DFT results

Q: What does r2SCAN meta-GGA give for AlB7P6As2 in P3m1?
A: The density of states N(E) averaged over approximately EF ± 0.4 eV is 0.144 states/eV per atom.